First-principles data

Task: estimate the r2SCAN result for Ge (Fd-3m) with B on 1.56% of the Ge sites (6.8×10²⁰ cm⁻³) (periodic array of neutral dopants, at the undoped r2SCAN lattice, site symmetry -43m) (remark: not checked against measurements).
Answer: mean NN distance dNN of B 2.165 angstrom, distance of B from the ideal lattice position 0.00 angstrom and average bond length of the replaced host atom before doping 2.458 angstrom

Q: What does r2SCAN give for Si (Fd-3m) with B on 3.12% of the Si sites (1.5×10²¹ cm⁻³) (periodic array of neutral dopants, at the undoped r2SCAN lattice, site symmetry -43m) (remark: not checked against measurements)?
A: The mean NN distance dNN of B is 2.095 angstrom, the distance of B from the ideal lattice position is 0.00 angstrom and the average bond length of the replaced host atom before doping is 2.357 angstrom.